[r²SCAN] Cu2TiZr2Hf (P4mm, No. 99): magnitude of C_Q(Ti) = 7.54 MHz, max. NQR freq. (Ti) = 1.62 MHz
[r2SCAN+U] CoLiPO4 (C2/c, No. 15): effective mass of electrons = 45.00 m0
[r²SCAN] InZn5Zr6 (Immm, No. 71): EFG tensor eigenvalue V_zz for In = 1.83 ×10²¹ V/m², (V_xx − V_yy)/V_zz at the In site = 0.77, magnitude of C_Q(In) = 34.2 MHz, max. NQR freq. (In) = 5.41 MHz
[r²SCAN] Bi2NiSc4 (I4/mcm, No. 140): 6p-projected electron count per Bi site in the occupied bands = 4.0, occupied Bi 6p band centre relative to E_F = -2.42 eV
[r²SCAN] GaZn2Pt2Ti (Pmc2_1, No. 26): abs. cross section per particle volume (small sphere in water, 400–700 nm) = 12 μm²/μm³, abs. cross section per particle volume (small sphere in water, 700–1350 nm) = 4.6 μm²/μm³
[r²SCAN] Ga6MnY (P4/mmm, No. 123): d(log moment)/d(log volume) = 1.10, bulk modulus = 80.2 GPa
[r²SCAN] In3ZnRh4 (P4/mmm, No. 123): bulk modulus K = 178 GPa
[r²SCAN] PdNi5Te8 (F-43m, No. 216): first-neighbor distance r(Ni–Te) = 2.49 Å, first-neighbor distance r(Pd–Te) = 2.58 Å